| Compound | Symmetry | Functional | Energy of formation [eV/atom] |
|---|---|---|---|
| BaMg8Al4 | I4/mmm | r2SCAN meta-GGA | -0.09 |
| Sb2 Yb1 Zn2 | P-3m1 | r2SCAN+rVV10 | -0.53 |
| Cu2 Eu1 Ge2 | I4/mmm | r2SCAN meta-GGA | -0.48 |
| Ag3 Cl2 F6 P1 | C2/m | r2SCAN meta-GGA | -1.85 |
| Ce1 Cs1 I8 K2 | P2/m | r2SCAN+rVV10 | -1.42 |
| Nb6Mo2Ga | P-3m1 | r2SCAN meta-GGA | -0.13 |
| La3 Pd2 Ru1 | Cmmm | r2SCAN meta-GGA | -0.57 |
| Cr1 Np2 S6 Tl3 | C2/m | r2SCAN meta-GGA | -1.25 |
| Al5 Sc4 Ti1 | P4/mmm | r2SCAN meta-GGA | -0.44 |
| Ag1 F9 Na2 Rb3 | C2/m | r2SCAN meta-GGA | -2.36 |
| Y2Pd5Si2 | P4/mmm | r2SCAN meta-GGA | -0.97 |
| Ag1 Cs1 O2 | Cmcm | r2SCAN meta-GGA | -0.77 |
| B2 Fe4 Nb1 | Cmmm | r2SCAN meta-GGA | -0.27 |
| Bi1 C1 Ge1 Sc4 | Cmcm | r2SCAN meta-GGA | -0.84 |
| K2 Mn1 Se6 Zr2 | C2/m | r2SCAN+rVV10 | -1.48 |
| As2 C1 V2 | R-3m | r2SCAN+rVV10 | -0.43 |